According to DD-PBE0 on HSE06 geometries, hafnium-site scandium in ferroelectric orthorhombic hafnia (charge 0, spin 1/2, about C1 symmetry, nucleus: O with 3 Hf at 2.10 to 2.19 Å and 1 Sc at 2.31 Å, 2.77 Å from the atom with the most spin) (remark: a lower, rearranged state exists; the electron may be partly the host's own) has an isotropic ¹⁷O hyperfine coupling a of -3.57 MHz, an axial ¹⁷O hyperfine coupling b (A∥ = a + 2b) of -4.11 MHz, a quadrupole coupling eQVzz/h of ¹⁷O of -1.49 MHz and a net spin on the atom (in its Voronoi cell) of 0.021 electrons.
According to DFT (r2SCAN), the 12 O atoms (those within 4 Å of the defect) at interstitial H (charge -1; as H on metal; nearest metals In at 1.7 Å, Ga at 2.4 Å, Ga at 2.9 Å, In at 2.9 Å and In at 3.2 Å) in amorphous In-Ga-Zn oxide (In:Ga:Zn = 3:1:1) (remark: not checked against measurements; a learned potential made the glass; usually not the lowest form at this charge; without the cell's charged background, about 0.2 eV higher per unit of positive charge) has a mean initial-state O 1s binding-energy shift (relative to the same atoms without the defect) of 0.01 eV.
According to RPBE on rescaled r2SCAN geometries, an interstitial fluorine atom in vanadium monocarbide [Fm-3m] (F pushes one C aside and takes its lattice position, F2 atmosphere at 1 bar, barring compound formation) (remark: not checked against measurements; run without spin, though r2SCAN would give the crystal moments) has a log10 of the solubility in F atoms per host atom (100 °C) of -7.2, a log10 of the solubility in F atoms per host atom (400 °C) of -5.6 and a log10 of the solubility in F atoms per host atom (800 °C) of -4.7.
According to PBEsol on r2SCAN+rVV10 geometries, a slab model of the orthorhombic Pca21 Hf0.5Zr0.5O2 (001) surface (free-standing, 6 cation layers) (P along c, Hf/Zr alternating planes, 1×2, +P face capped with 2 OH⁻ and −P face with 2 H⁺, 1×Mg_Hf and 1×V_O per 53 Å² cell, dopants in the topmost cation layer at the OH⁻-capped +P face) (remark: not checked against measurements) has a solution energy (taking up rock-salt MgO and giving off monoclinic HfO2) of 0.259 eV per Mg.
According to HSE06 on r2SCAN geometries, Bi_As at the As core of the vacancy-type Frank partial dislocation in gallium(III) arsenide [F-43m] (Burgers vector b = 1/3⟨111⟩, dislocation line ∥ ⟨110⟩, stacking fault plane (111), most stable core found, defect spacing along the line 16.0 Å) (remark: the same calculation in r2SCAN missed its lab check in Si; the clean core has a lower form, which was corrected for) has a binding energy to the dislocation (positive if they attract, Fermi level 0.26 eV above the valence band) of 1.48 eV and a binding energy to the dislocation (positive if they attract, Fermi level 1.22 eV above the valence band) of 0.80 eV.
According to DFT (r2SCAN), an O atom (bonded to 2 In, 1 Ga and 1 Zn; 3.57 Å from the defect) at an O vacancy holding one H (charge +1; as H on metal; the missing O was bonded to 1 In, 2 Ga and 1 Zn; nearest metals Ga at 1.9 Å, In at 2.4 Å, Zn at 2.5 Å, Ga at 2.6 Å and Ga at 3.5 Å) in amorphous In-Ga-Zn oxide (In:Ga:Zn = 3:2:1) (remark: not checked against measurements; a learned potential made the glass; without the cell's charged background, about 0.2 eV higher per unit of positive charge; with the core hole its sign may differ) has an initial-state O 1s binding-energy shift (relative to its element's mean in the defect-free film) of 0.48 eV and an initial-state O 1s binding-energy shift (relative to the same atom without the defect) of 0.25 eV.
At the RPBE//rev-vdW-DF2 level, the reaction Ru(cymene)(chd)* → Ru(chd)* + cymene* on Ru(10-15) precovered with 0.6 cymene per nm² (1.69 nm² cell, chd: 1,3-cyclohexadiene, cymene: p-cymene) (remark: an adsorbate's ring lies on the surface, and has nearly left its metal; it may split as it lands; the barrier may be far too high, as the path may not begin at the reactant's lowest pose; the search may have missed a lower arrangement of the layer) shows an activation barrier from the adsorbed reactant of 0.95 eV.
According to DFT (r2SCAN), an O atom (bonded to 1 In and 3 Zn at 1.95 to 2.09 Å) in a-InZnO (In:Zn = 1:3) (quenched, defect-free, sample ID 7) (remark: such values missed their lab check; a learned potential made the glass) has a quadrupole coupling C_Q of ¹⁷O of 2.16 MHz and a field-gradient asymmetry η of 0.58.
According to LAK on r2SCAN geometries, a Zn atom (with a share of the trapped electrons; neighbours O at 1.88 and 2.01 Å; nearest metal Ga at 2.34 Å; 1.53 Å from the defect) at an O vacancy (charge 0; the missing O was bonded to 2 Ga and 1 Zn; nearest metals Zn at 1.5 Å, Ga at 1.9 Å, Ga at 2.4 Å, Ga at 2.9 Å and Zn at 3.2 Å) in amorphous Ga-Zn oxide (Ga:Zn = 1:2) (remark: such values missed their lab check; a learned potential made the glass; includes a lasting rearrangement of the glass) has a quadrupole coupling C_Q of ⁶⁷Zn of 48.7 MHz and a field-gradient asymmetry η of 0.34.
At the DFT-PBEsol level, the oxygen–vacancy complex (O_{i}–V_{Al}) in AuAl [P21/m] (V_Al on 2e, nearest neighbor of the site Au at 2.61 Å, monoclinic β = 92°) (remark: not checked against measurements; a lower pair with a displaced host atom isn't counted; only metastable, as the same atoms are lower as a pair) shows a formation energy relative to that of O's most stable site (extreme Au-rich limit, where a native defect costs no energy) of 1.29 eV, a formation energy relative to that of O's most stable site (extreme Al-rich limit, where a native defect costs no energy) of 3.20 eV and a formation energy relative to that of O's most stable site (chemical potentials midway between their two extremes) of 2.24 eV.
At the r2SCAN with half a core hole level, an O atom (of a hydroxyl; neighbours In at 2.18 Å (which has 6 O), In at 2.20 Å (6 O), In at 2.24 Å (6 O); H at 1.022 Å; 1.02 Å from the defect) at interstitial H (charge +1; as a hydroxyl; nearest metals In at 2.4 Å, In at 2.4 Å, In at 2.8 Å, In at 2.9 Å and In at 2.9 Å) in a-InGaO (In:Ga = 3:1) (smeared by 1 eV, energy axis anchored to the peak position measured for ZnO) (remark: such values missed their lab check; a learned potential made the glass) shows an onset of the O K-edge absorption (where the cross-section reaches 0.25 Mb) of 532.86 eV, a centroid of the O K-edge absorption (over 528 to 548 eV) of 540.34 eV, a peak energy of the O K-edge absorption (1st of 2 peaks) of 534.8 eV and a peak energy of the O K-edge absorption (2nd of 2 peaks) of 541.9 eV.
According to r2SCAN with HSE06 band edges, zirconium-site tantalum in zircon-type ZrSiO4 (remark: such peaks were too low in GaN; this method missed its lab check on levels) has an emission peak if radiative (hole capture at charge 0) of 3.93 eV.
According to r2SCAN with HSE06 band edges, gallium-site silver in Ga7AlAs8 [F-43m] (site 24g of an ordered alloy, 4 As neighbours, ⟨d⟩ = 2.46 Å) (remark: spin-orbit coupling matters here, and is left out; less sure for a partly filled d or f shell) has a transition level above valence band (0/-1) of 0.24 eV, a transition level below conduction band (0/-1) of 1.24 eV, a transition level above valence band (-1/-2) of 0.67 eV and a transition level below conduction band (-1/-2) of 0.82 eV.
According to DFT-PBEsol, the polar o-phase of Hf0.5Zr0.5O2 (Pca2₁) ((011) epitaxial film, biaxial strain of +1%, alloy modelled by one Hf16Zr16O64 SQS, spatially uniform switching where the spacer layers turn polar and the polar layers turn into spacers) (remark: not checked against measurements) has a switching barrier of 63.2 meV per formula unit and a spontaneous polarization (half the charge switched along c) of 52.1 μC/cm².
According to ωB97M-V/SMD//B3LYP-D4, the second transition state in the aqueous cleavage of the Si-O bond of Si(OH)2-O in the ring Si(OH)2O(SiH2O) (a cluster model of strained SiO2) by two HF (3 further explicit waters, etchant at 1 mol/L, its parts already together, associative path; at this point: Si-O breaks and 3 H transfers) has a Si-O Wiberg bond order (bond to the leaving group) of 0.37, an intrinsic atomic orbital charge on the central Si of 1.93 e and an intrinsic atomic orbital charge on the leaving O of -0.95 e.
At the DFT (r2SCAN) level, the near-interface V_Si-4H complex at SiO2 on Si0.75Ge0.25(001) coherently strained to Si (3.5 Å from interface 1 on the Si0.75Ge0.25 side) (remark: one site in one model; a nearby site is lower; a lower state of another sort isn't counted; not checked against measurements) shows a binding energy (positive if bound) relative to 4 separate atoms of interstitial H 8.3 Å into the Si0.75Ge0.25 (Fermi level at the CBM of Si0.75Ge0.25) of 7.22 eV.
At the rev-vdW-DF2 level, an ordered monolayer of the alcohol C12H26O (R-OH → RO* + ½ H2, R = dodecyl) on clean NiAl(110) surface (Γ = 3.46 molecules nm⁻², 2/cell) (remark: this kind of calculation missed its lab check; such tilts were far too large) shows a mean tilt of the tails from the surface normal of 50.5 degrees.
According to r2SCAN+rVV10, Sc/W co-substituted ZrO2 (monoclinic, P21/c) with cation fractions of 6.25% and 3.12%, respectively (0 GPa, Zr29Sc2WO64 quasirandom supercell, single configuration) has an effective coordination number of Sc of 6.4, a mean bond length of Sc of 2.148 Å, an effective coordination number of Zr of 6.7, a mean bond length of Zr of 2.140 Å, an effective coordination number of W of 6.3 and a mean bond length of W of 1.968 Å.
At the RPBE on rescaled r2SCAN geometries level, a free-standing 3.09 nm thick (100) film of OsSi [Pm-3m] (21 atomic layers, both faces Si-terminated) (remark: functionals differ widely on its moments) shows a density of states at the Fermi level of 0.307 states/(eV atom).
At the harmonic transition-state theory on RPBE//rev-vdW-DF2 level, SiH3Cl* dissociation into SiH3* and Cl* on Si-terminated Mo3Si(110) with 5.9 preadsorbed I atoms per nm² (simulation cell of 1.35 nm² in the surface plane) shows a log10 of the reaction probability per collision from the gas (300 °C, if the layer doesn't block it) of -25.8.
According to optB88-vdW//rev-vdW-DF2, the C(CH3)(SiI3)CHCHCHCH ring adsorbed on the silicon-terminated (210) face of HfSi (axes ordered b < c < a) (remark: the same calculation in rev-vdW-DF2 missed its lab check; an adsorbate has partly split; some starts fell apart, so it may be short-lived) has an adsorption energy (negative if bound) of -2.47 eV and a formation energy (against CH4(g), SiH4(g), HI(g) and H2(g)) of 1.82 eV.
According to DFT (LDA), a Ruddlesden-Popper Sr5Ti4O13 supercell (2 f.u.) in which Ba replaces 4 of the Sr atoms (lowest arrangement found, stress-free, space group Fmm2, the ideal Ruddlesden-Popper cell's axes a ≤ b) (remark: not checked against measurements; functionals disagree on how polar it is; the cell is polar, so this may be a frozen ferroelectric's response; includes local shifts around the defects) has an ionic polarization from formal charges of 2.9 μC/cm².
At the r2SCAN+rVV10 level, Si_2O≡Si dangling bond near the Si(001)/HfO2 interface (0.6 Å into the Si from interface 2, the lower (001) face of Si against HfO2, total charge 0, reaction: Si• + H2O → Si-OH + H) (remark: one path at one site in one model; the released atom ends up bonded, not free; more than one step, with one saddle converged; not checked against measurements) shows an energy of the transition state relative to the neutral dangling bond alone and H2O in the gas of 0.18 eV.
According to HSE06 ΔSCF on r2SCAN geometries, the beryllium–vacancy complex (Be_{Ga}–V_{As}) in CuAu-I ordered InGaAs2 (In and Ga in alternate (001) planes (the real alloy is mostly random), charge +2, atom: Be with 3 As at 2.21 to 2.23 Å, part of the defect) (remark: such values missed their lab check, which had only other elements; one k-point can split like atoms by about 0.3 eV) has a core-level Be 1s binding-energy shift (relative to Be on Ga's site at charge -1) of 0.93 eV.